Compound & Symmetry & System & Method & Remark & Result & expt. \\
\hline
NaLiCdO$_2$ (sodium lithium cadmium oxide) & P3m1 & - & DFT-PBEsol & - & computed energy band gap 0.94 eV & - \\
ZnGa$_2$SnN$_4$ (zinc gallium tin nitride) & Pmm2 & - & PET-OMat-S (machine-learned potential) & - & enthalpy of formation -0.21 eV per atom & - \\
lithium zinc nitride & F$\bar{4}$3m & +1% [111] uniaxial strain & PET-OMat-S+D3(BJ) (machine-learned potential) & - & energy relative to the unstrained structure 0.522 meV per atom; longitudinal stress in uniaxial tension (+) or compression (−) 1.778 GPa & - \\
YScRuAg & P4mm & - & PET-MAD-S 1.6 (machine-learned potential) & - & elastic stiffness constant C$_{44}$ 35.69 GPa; Voigt-Reuss-Hill Poisson ratio ν$_{VRH}$ 0.299; v$_L$ (polycrystal) 4.364 km s⁻¹; isotropic aggregate V$_S$ 2.338 km s⁻¹; Debye temperature from elastic constants 287.0 K & - \\
Rh$_3$AsP & I2$_1$2$_1$2$_1$ & - & DFT-HSE06 & without LO-TO splitting & ω$_{max}$(Γ) 413 cm⁻¹ & - \\
Cu3Au-type HfPt$_3$ & - & - & DFT-HSE06 & - & enthalpy of formation -1.26 eV per atom & HfPt3 (P63/mmc): formation enthalpy -513 kJ/mol (298 K) \\
WPt$_2$ intermetallic & I4/mmm & - & DFT-HSE06 & without LO-TO splitting & ω$_{max}$(Γ) 184 cm⁻¹ & - \\
TaAgPtPd & I-4m2 & - & r²SCAN+SOC & - & computed energy band gap 0.00 eV & - \\